Computed values

| Compound | System | Theory | Remark | log10 of the first-order rate constant for reaction of the adsorbed species, in s⁻¹, at 250 °C |
|---|---|---|---|---|
| non-crystalline SiO2 with 4.1 surface OH groups per square nanometer | reaction [C2H3O2]* + HfCl4 → Cl* + [C2H3O2]HfCl3 at a full inhibitor layer of acetic acid (bound by AcOH + OH* → C2H3O2* + H2O; 3.4 per nm²), less one molecule per cell,, surface cell area 1.45 nm², p = 10 Pa | transition-state theory on ωB97M-V//r2SCAN+rVV10 | not checked against measurements; one patch of a glass that a learned potential made; the slab has a lower form; with estimated vibrations | -0.8 |